First-principles data

Crystal  Space group  Case  Functional  Remark  Result
CrSi2-type HfSn$_2$  -  -  PBEsol + spin-orbit coupling  -  resistivity at 300 K (a) 19 μΩ cm; resistivity at 300 K (c) 22 μΩ cm
Al(TeO$_3$)F  P2$_1$/c  holes  r2SCAN + spin-orbit coupling  -  Seebeck coefficient at 600 K (doping 1e+18 per cm³) 728 μV/K; Seebeck coefficient at 600 K (doping 1e+19 per cm³) 530 μV/K; Seebeck coefficient at 600 K (doping 1e+20 per cm³) 333 μV/K; Seebeck coefficient at 600 K (doping 1e+21 per cm³) 151 μV/K
RbGdO$_2$  R$\bar{3}$m  for T = 600 K  DFT-r2SCAN  -  lattice thermal conductivity 3.1 W/(m K); isotopically pure lattice thermal conductivity 3.1 W/(m K); lattice thermal conductivity in 100 nm grains 2.7 W/(m K); lattice thermal diffusivity 1.4 mm²/s; isochoric heat capacity 2.27 MJ/(m³ K); heat capacity weighted anharmonic linewidth percent of frequency 4.8
Sr3O2(PO4)  Cmc21  -  r2SCAN and HSE06  -  strongest infrared line 983 cm-1; strongest infrared line's intensity 784 km/mol; total infrared intensity 5100 km/mol; highest polar longitudinal frequency 1037 cm-1
Sr2FeCrAsO3  P4/nmm  -  DFT-r2SCAN  -  isochoric specific heat at 298 K 0.420 J/(g K)
Th(HSO4)2(SO4)  P-1  -  DFT-r2SCAN  -  vibrational free energy (50 K) 118 meV/atom; vibrational free energy (100 K) 116 meV/atom; vibrational free energy (200 K) 107 meV/atom; vibrational free energy (298 K) 93 meV/atom; vibrational free energy (600 K) 19 meV/atom; vibrational free energy (1000 K) -125 meV/atom
As$_2$Te$_2$O$_9$  Cc  -  DFT-HSE06  -  electronic permittivity 3.79; refractive index 1.95; birefringence 0.145; reflectance below the gap 0.103; electronic polarisability 21.6 Å³ per formula unit
SrPt$_4$As$_6$  C2/c  -  r2SCAN + spin-orbit coupling  The undoped crystal's own electrons and holes change the coefficient by 10 μV/K or more up to 10¹⁹ per cm³ at 600 K and up to 10²⁰ at 900 K, and the second set's often at heavier doping and lower temperature too. Those values, of which some even have their sign reversed, hang on the gap, and on giving electrons and holes the same relaxation time. r2SCAN usually makes a gap too narrow. HSE06 gives these bands a gap of 0.49 eV  undoped Seebeck coefficient (best conducting, 300 K) -425 μV/K; undoped Seebeck coefficient (best conducting, 600 K) -239 μV/K; undoped Seebeck coefficient (best conducting, 900 K) -183 μV/K; undoped Seebeck coefficient (second, 300 K) 5 μV/K; undoped Seebeck coefficient (second, 600 K) 20 μV/K; undoped Seebeck coefficient (second, 900 K) 7 μV/K
potassium hexachloromanganate(IV)  Fm$\bar{3}$m  -  r2SCAN+U  -  highest phonon frequency 373 cm-1; highest longitudinal phonon frequency at gamma 366 cm-1; mean phonon frequency 153 cm-1; Debye temperature of the mean phonon frequency 294 K; widest phonon gap 41 cm-1; zero point energy 28.5 meV/atom
Cu$_4$In$_3$AlSe$_8$  P1  -  DFT-r2SCAN  -  electron Frohlich coupling 0.118; electron polaron binding 3.1 meV; electron polaron mass 0.061 m_e; hole Frohlich coupling 0.369; hole polaron binding 9.9 meV; mean longitudinal polar phonon 27 meV
antimony telluride iodide  C2/m  for T = 600 K  r2SCAN+rVV10  -  lattice thermal conductivity (a) 0.25 W/(m K); lattice thermal conductivity (b) 1.1 W/(m K); lattice thermal conductivity (c) 0.30 W/(m K)
Zr$_3$NiO  Cmcm  for T = 300 K  DFT-r2SCAN  -  median free path (heat carriers) 39 nm; median speed (heat carriers) 2.9 km/s; median lifetime (heat carriers) 11 ps
Sr2RhRuO8  P1  -  r2SCAN and HSE06  -  largest longitudinal e 1.42 C/m²; largest longitudinal d 16.9 pC/N; largest shear d 30.9 pC/N; size of hydrostatic d 3.1 pC/N; largest longitudinal g 94.5 mV m/N; largest thickness coupling k2 7.0 %
niobium monophosphide  I4$_1$md  -  DFT-r2SCAN  -  mean linear thermal expansion (100 K) 2.1 ppm/K; mean linear thermal expansion (200 K) 4.6 ppm/K; mean linear thermal expansion (300 K) 5.5 ppm/K; mean linear thermal expansion (400 K) 5.9 ppm/K; mean linear thermal expansion (500 K) 6.1 ppm/K; mean linear thermal expansion (700 K) 6.3 ppm/K
Zr$_5$Pb$_3$Si  P6$_3$/mcm  -  DFT-r2SCAN  -  rms displacement along one axis at 0 K (Zr) 0.038 Å; rms displacement along one axis at 0 K (Pb) 0.031 Å; rms displacement along one axis at 0 K (Si) 0.049 Å
stannite CZGS  I$\bar{4}$2m  conduction electrons  HSE06 + spin-orbit coupling  -  Seebeck coefficient at 300 K (doping 1e+18 per cm³) -297 μV/K; Seebeck coefficient at 300 K (doping 1e+19 per cm³) -127 μV/K; Seebeck coefficient at 300 K (doping 1e+20 per cm³) -72 μV/K
CuGeF6  P-1  -  r2SCAN and HSE06  -  electronic permittivity 2.23; ionic permittivity 3.20; refractive index 1.49; birefringence 0.043; reflectance below the gap 0.039; electronic polarisability 6.48 Å³ per formula unit
scheelite-type gadolinium orthovanadate  -  -  DFT-r2SCAN  -  rms displacement at 298 K (Gd, c) 0.064 Å; rms displacement at 298 K (Gd, perpendicular to c) 0.069 Å; rms displacement at 298 K (V, c) 0.070 Å; rms displacement at 298 K (V, perpendicular to c) 0.060 Å; rms displacement at 298 K (O, c) 0.085 Å; rms displacement at 298 K (O, perpendicular to c) 0.085 Å
indium(III) antimonide-I  -  conduction electrons  HSE06 + spin-orbit coupling  -  Seebeck coefficient at 900 K (doping 1e+18 per cm³) -107 μV/K; Seebeck coefficient at 900 K (doping 1e+19 per cm³) -115 μV/K
thulium pentaphosphide  P2$_1$/m  -  DFT-r2SCAN  -  highest phonon frequency 509 cm-1; mean phonon frequency 272 cm-1; Debye temperature of the mean phonon frequency 522 K; widest phonon gap 91 cm-1; zero point energy 50.6 meV/atom; isochoric specific heat at 298 K 0.391 J/(g K)
rock-salt magnesium selenide  Fm$\bar{3}$m  -  DFT-r2SCAN  -  band gap's slope at 300 K (by vibrations at a fixed lattice) -0.36 meV/K; band gap's zero point shift (by vibrations at a fixed lattice) -135 meV; band gap's shift at 300 K (by vibrations at a fixed lattice) -197 meV
Bi$_2$MgHfO$_6$  R3  -  DFT-r2SCAN  -  largest longitudinal e 4.94 C/m²; largest longitudinal d 115 pC/N; largest shear d 221 pC/N; size of hydrostatic d 32.9 pC/N; largest longitudinal g 130 mV m/N; largest thickness coupling k2 42.3 %
palladium  Fm$\bar{3}$m  for T = 300 K  DFT-r2SCAN  -  median free path (heat carriers) 11 nm; median speed (heat carriers) 2.1 km/s; median lifetime (heat carriers) 4.2 ps
BaH$_2$SiP$_4$O$_{14}$  P$\bar{1}$  for T = 300 K  DFT-r2SCAN  -  frequency below which heat is carried in 100 nm grains (50%) 97 cm-1; frequency below which heat is carried in 100 nm grains (90%) 478 cm-1
Ag$_2$ScInSe$_4$  I$\bar{4}$  -  r2SCAN+rVV10  -  rms displacement along one axis at 0 K (Ag) 0.061 Å; rms displacement along one axis at 0 K (Sc) 0.053 Å; rms displacement along one axis at 0 K (In) 0.046 Å; rms displacement along one axis at 0 K (Se) 0.051 Å
Ca$_3$GeSe$_4$  Pmm2  for T = 300 K  r2SCAN+rVV10  -  lattice thermal conductivity within one 100 nm grain (a) 2.9 W/(m K); lattice thermal conductivity within one 100 nm grain (b) 1.5 W/(m K); lattice thermal conductivity within one 100 nm grain (c) 2.3 W/(m K)
InB$_4$O$_7$  Pmn2$_1$  -  DFT-r2SCAN  without LO-TO splitting  highest zone-center phonon 1313 cm-1
CuScTe$_2$  C2/m  holes  r2SCAN + spin-orbit coupling  The undoped crystal's own electrons and holes change the coefficient by 10 μV/K or more up to 10¹⁸ per cm³ at 300 K, up to 10¹⁹ at 600 K and up to 10²⁰ at 900 K, and the second set's often at heavier doping and lower temperature too. Those values hang on the gap, and on giving electrons and holes the same relaxation time. r2SCAN usually makes a gap too narrow. HSE06 gives these bands a gap of 0.48 eV  Seebeck coefficient at 900 K (doping 1e+18 per cm³) 51 μV/K; Seebeck coefficient at 900 K (doping 1e+19 per cm³) 68 μV/K; Seebeck coefficient at 900 K (doping 1e+20 per cm³) 138 μV/K
AuCrSnSe$_3$  Cmcm  -  DFT-r2SCAN  -  mean on site force constant (Au) 96 N/m; mean on site force constant (Cr) 127 N/m; mean on site force constant (Sn) 78 N/m; mean on site force constant (Se) 113 N/m
Ba5SrTe6  C2/m  -  r2SCAN+rVV10  -  mean on site force constant (Ba) 61 N/m; mean on site force constant (Sr) 51 N/m; mean on site force constant (Te) 57 N/m
MgSn(SO$_4$)$_2$  C2/m  -  DFT-r2SCAN  -  volume 13.1 Å³/atom
YAgS$_2$  P3m1  -  DFT-r2SCAN  -  electron Frohlich coupling 1.72; electron polaron binding 63 meV; electron polaron mass 1.4 m_e; mean longitudinal polar phonon 36 meV